Simulation summary

1T-TiS2 (P-3m1), Co substituting for Ti, 1 in 9 by rVV10 => substitution energy 3.56 eV
Ni₄AuAl₃ (P4/mmm), Pb-for-Al substitution (Pb_Al) (site 1 of 3), 1 out of 12 by DFT-PBEsol => substitution energy 3.10 eV
K2NiF4-type dicalcium silicate, vanadium-for-Si substitution, 1 out of 9 by DFT-HSE06 => substitution energy 0.49 eV
Pt₃Al (P4/mbm), Na-for-Pt substitution (Na_Pt) (site 3 of 3), 1 out of 24 by PET-OMAD-S (machine-learned potential) (remark: doubtful: a label or description may not fit the structure that was computed) => substitution energy 1.18 eV
CaCrMnP₂ (I-4m2), Sr-for-Ca substitution (Sr_Ca), 1 out of 5 by DFT-PBEsol => substitution energy 0.43 eV
Mn₂CoAl₃ (P4/mmm), Ge-for-Al substitution (Ge_Al) (12-fold site), 1 out of 12 by DFT-r2SCAN => substitution energy 0.60 eV
Cu₂CdSiS₃Te (Cm), As-for-S substitution (As_S) (site 1 of 2), 1 out of 12 by DFT-PBEsol => substitution energy 1.51 eV
Pd₄NiAlP (P4/mmm), Cu-for-Pd substitution (Cu_Pd), 1 out of 16 by DFT-HSE06 => substitution energy 1.00 eV
CuCo₂Sn₂ (P2/c), Pt-for-Co substitution (Pt_Co) (11-fold site), 1 out of 12 by DFT-r2SCAN => substitution energy -0.77 eV
NiP₂ (nickel diphosphide) (Pnnm), Cu-for-Ni substitution (Cu_Ni), 1 out of 8 by DFT-r2SCAN => substitution energy 1.79 eV
NiAuSn₆ (C2/m), As-for-Sn substitution (As_Sn) (site 3 of 4), 1 out of 24 by MACE-MPA-0 (machine-learned potential) => substitution energy -0.12 eV
Sc4ZnS2 (P21/m), Cl substituting for S, 1 in 8 by PET-MAD-S 1.6 (machine-learned potential) => substitution energy 1.47 eV
Sc₄Rh₇Ge₆ (Im-3m), Mg-for-Sc substitution (Mg_Sc), 1 out of 8 by rev-vdW-DF2 (remark: doubtful: it includes the strain energy of another functional's geometry) => substitution energy 1.42 eV
TaAs (I41md), Be substituting for As, 1 in 18 by BEEF-vdW (remark: doubtful: it includes the strain energy of another functional's geometry) => substitution energy 2.52 eV
Ba₄PdZn₃ (Pmm2), In-for-Zn substitution (In_Zn) (site 3 of 3), 1 out of 12 by PET-OMat-S (machine-learned potential) => substitution energy -0.36 eV
LaCuO3 (R-3c), S substituting for O, 1 in 24 by DFT-r2SCAN => substitution energy 3.30 eV
Mg₂HfSnO₆ (R3), vanadium-for-Hf substitution, 1 out of 4 by DFT-PBEsol => substitution energy 3.93 eV
Ge3N4 (P31c), Ta substituting for Ge (site 2 of 2), 1 in 12 by rMS-RPBEl (remark: doubtful: it includes the strain energy of another functional's geometry) => substitution energy 0.13 eV
HfZrBiSb (P-3m1), Ge-for-Sb substitution (Ge_Sb) (next to 6 Zr), 1 out of 8 by DFT-PBEsol => substitution energy -0.72 eV
InGa₃P₃Sb (Pm), Si-for-In substitution (Si_In), 1 out of 4 by WC (remark: doubtful: it includes the strain energy of another functional's geometry) => substitution energy 0.36 eV
Ga₂SbBi (P-4m2), P-for-Bi substitution (P_Bi), 1 out of 8 by DFT-PBEsol => substitution energy -0.58 eV
Y₃IrPdAgIn₃ (P3), Sn-for-In substitution (Sn_In), 1 out of 9 by r2SCAN+SOC (remark: doubtful: it includes the strain energy of another functional's geometry) => substitution energy -0.17 eV
NbMo₇ (P4/mmm), Ta-for-Nb substitution (Ta_Nb), 1 out of 4 by DFT-r2SCAN => substitution energy -0.14 eV
Ti5RuFe4 (P4/mmm), Hf substituting for Ti (site 1 of 3), 1 in 20 by DFT-HSE06 => substitution energy 0.48 eV